First-principles data

## surface reaction N2O_ads → N2_ads + O_ads on Ir(111) with 2.9 × 10¹⁴ cm⁻² of preadsorbed CH2CHCH2, 1.03 nm² cell
rev-vdW-DF2 results
N-O bond length in the transition state (breaking bond): 1.53 angstrom
modulus of the imaginary harmonic frequency of the transition structure on a rigid slab: 380 cm^-1
net Bader charge of the adsorbate at the transition state: -0.88 e
change in forward activation energy on including zero-point energy: -0.03 eV